Simulation summary

Compound & Space group & System & Theory & Remark & Hole mass (harmonic mean over directions) [m_e] \\
\hline
trigonal CaHfN2O8 & #147 & cell parameters taken from SrHfN2O8 & HSE06 & doubtful & 1.700 \\